Calculated properties

m-zirconium(IV) oxide, Ca–Ta complex (Ca$_{\mathrm{Zr}}$–Ta$_{\mathrm{Zr}}$), charge -2, spin 1/2, about C1 symmetry, nucleus: Zr with 7 O at 2.07 to 2.27 Å, 3.46 Å from the atom with the most spin | PBEsol on HSE06 geometries (remark: hardly checked against measurements for such a metal; the isotropic part is numerically unsure by about 3 MHz; the isotropic part lacks core polarization) | isotropic ⁹¹Zr hyperfine coupling a -6.91 MHz
hafnium zirconate (Pc), Ta–H complex (Ta$_{\mathrm{Hf}}$–H$_{\mathrm{i}}$), polar orthorhombic phase, Hf and Zr in alternate (001) planes, charge -1, spin 1/2, about C1 symmetry, nucleus: Zr with 7 O at 2.03 to 2.27 Å, 3.42 Å from the atom with the most spin | DD-PBE0 on HSE06 geometries (remark: hardly checked against measurements for such a metal; the isotropic part is numerically unsure by about 3 MHz; the isotropic part lacks core polarization) | isotropic ⁹¹Zr hyperfine coupling a -10.2 MHz